Calculated properties

According to MACE-MPA-0 (machine-learned potential), Al5Te6 [C2/m] has a G_VRH of 27.55 GPa, a VRH Young's modulus of 66.68 GPa, an isotropic Poisson ratio (VRH) of 0.210, a longitudinal sound velocity vl (polycrystalline) of 3.801 km/s, a shear sound speed (polycrystalline) of 2.302 km/s and a Debye temperature (elastic) of 255.2 K.
According to DFT-PBEsol, SrCaTiO4 [Cmcm, orthorhombic] has a G_VRH of 64.37 GPa, a VRH Young's modulus of 168.2 GPa, an isotropic Poisson ratio (VRH) of 0.306, a longitudinal sound velocity vl (polycrystalline) of 7.226 km/s and a shear sound speed (polycrystalline) of 3.818 km/s.
At the DFT-r2SCAN level, Ba2SnTe3 [P-3m1, trigonal] shows a G_VRH of 18.99 GPa, a VRH Young's modulus of 48.11 GPa, an elastic stiffness constant C11 of 57.32 GPa, an elastic stiffness constant C12 of 17.11 GPa and an elastic stiffness constant C13 of 27.23 GPa.
According to MACE-MPA-0 (machine-learned potential), Ti6RuPd [Pm-3] (remark: doubtful: the cell is unstable against strain in DFT) has a G_VRH of 18.92 GPa, a VRH Young's modulus of 54.32 GPa, an elastic stiffness constant C11 of 167.5 GPa, an elastic stiffness constant C12 of 127.0 GPa, an elastic stiffness constant C44 of 18.07 GPa and an isotropic Poisson ratio (VRH) of 0.436.
According to PET-OMat-S (machine-learned potential), SnNi5 [P-62m, hexagonal] has a G_VRH of 57.16 GPa, a VRH Young's modulus of 154.6 GPa, an elastic stiffness constant C11 of 253.4 GPa, an elastic stiffness constant C12 of 153.0 GPa, an elastic stiffness constant C13 of 115.5 GPa and an elastic stiffness constant C33 of 296.1 GPa.
According to PET-MAD-S 1.6 (machine-learned potential), Tl3BiTe4 [I4/mmm, tetragonal] has a G_VRH of 12.63 GPa, a VRH Young's modulus of 33.86 GPa, an elastic stiffness constant C11 of 71.59 GPa, an elastic stiffness constant C12 of 28.05 GPa, an elastic stiffness constant C13 of 15.35 GPa and an elastic stiffness constant C33 of 61.99 GPa.
At the DFT-PBEsol level, GdOH [R-3m, rhombohedral] shows a G_VRH of 57.50 GPa, a VRH Young's modulus of 147.0 GPa, an elastic stiffness constant C11 of 207.5 GPa, an elastic stiffness constant C12 of 90.52 GPa, an elastic stiffness constant C13 of 60.67 GPa and an elastic stiffness constant C33 of 168.2 GPa.
According to SevenNet-0 (machine-learned potential), V6WRu [P4/mmm, tetragonal] has a G_VRH of 29.02 GPa, a VRH Young's modulus of 83.52 GPa, an elastic stiffness constant C11 of 263.2 GPa, an elastic stiffness constant C12 of 238.2 GPa, an elastic stiffness constant C13 of 190.8 GPa and an elastic stiffness constant C33 of 293.2 GPa.
According to DFT (LDA), Fe2PdAlC [P4/mmm, tetragonal] (remark: doubtful) has a G_VRH of 77.58 GPa, a VRH Young's modulus of 208.6 GPa, an elastic stiffness constant C11 of 450.2 GPa, an elastic stiffness constant C12 of 188.0 GPa, an elastic stiffness constant C13 of 103.5 GPa and an elastic stiffness constant C33 of 351.6 GPa.
According to PET-OMAD-S (machine-learned potential), PbHgSe2 [P3m1] has a G_VRH of 12.64 GPa, a VRH Young's modulus of 34.59 GPa, an elastic stiffness constant C11 of 66.21 GPa, an elastic stiffness constant C12 of 31.94 GPa, an elastic stiffness constant C13 of 31.79 GPa and an elastic stiffness constant C33 of 68.80 GPa.
According to PET-OMAD-S (machine-learned potential), La2LuScGa4 [P4/mmm, tetragonal] has a G_VRH of 16.43 GPa, a VRH Young's modulus of 45.51 GPa, an elastic stiffness constant C11 of 110.7 GPa, an elastic stiffness constant C12 of 21.20 GPa, an elastic stiffness constant C13 of 61.36 GPa and an elastic stiffness constant C33 of 87.79 GPa.
According to PET-OMAD-S (machine-learned potential), Pt5PbGe [P4/mmm, tetragonal] has a G_VRH of 48.62 GPa, a VRH Young's modulus of 134.4 GPa, an elastic stiffness constant C11 of 247.1 GPa, an elastic stiffness constant C12 of 179.9 GPa, an elastic stiffness constant C13 of 155.3 GPa and an elastic stiffness constant C33 of 241.6 GPa.
According to MACE-MPA-0 (machine-learned potential), MnFe2PdPt2 [P4mm] (remark: not the ground state) has a G_VRH of 72.22 GPa, a VRH Young's modulus of 191.1 GPa, an elastic stiffness constant C11 of 282.7 GPa, an elastic stiffness constant C12 of 97.68 GPa, an elastic stiffness constant C13 of 158.6 GPa and an elastic stiffness constant C33 of 225.8 GPa.
At the PET-MAD-S 1.6 (machine-learned potential) level, HfTiSn4Al6 [I-42m, tetragonal] shows a G_VRH of 50.30 GPa, a VRH Young's modulus of 125.0 GPa, an elastic stiffness constant C11 of 136.8 GPa, an elastic stiffness constant C12 of 38.68 GPa, an elastic stiffness constant C13 of 55.41 GPa and an elastic stiffness constant C33 of 164.3 GPa.
At the PET-OMat-S (machine-learned potential) level, MgCo6GaC2 [Fm-3m] shows a G_VRH of 105.8 GPa, a VRH Young's modulus of 271.1 GPa, an elastic stiffness constant C11 of 392.2 GPa, an elastic stiffness constant C12 of 113.3 GPa, an elastic stiffness constant C44 of 87.86 GPa and an isotropic Poisson ratio (VRH) of 0.281.
According to SevenNet-0+D3(BJ) (machine-learned potential), Cs2BaZn2S4 [C2/m, monoclinic] (with the lattice vectors of Cs2BaZn2Se4) has a G_VRH of 9.81 GPa, a VRH Young's modulus of 24.56 GPa, an isotropic Poisson ratio (VRH) of 0.252, a longitudinal sound velocity vl (polycrystalline) of 2.799 km/s, a shear sound speed (polycrystalline) of 1.612 km/s and a Debye temperature (elastic) of 167.2 K.